DFT results

compound, symmetry, functional, result
AuScO3, Cmmm, DFT (r2SCAN), nearest neighbours (Au–O) 1.96 Å; nearest neighbours (Sc–O) 2.04 Å
GaTeBr, Cmc2_1, r2SCAN+rVV10, hole density of states mass 0.89 m_e; effective density of valence states at 300 K 2.1e+19 per cm³; distance to the next valence band 0.07 eV